At the r2SCAN+rVV10//rev-vdW-DF2 level, an adlayer of atomic Si on Mo(111) (1.2 nm² cell) shows a mean formation energy per adsorbate (17.5 per nm², against SiH4(g) and H2(g)) of -0.91 eV.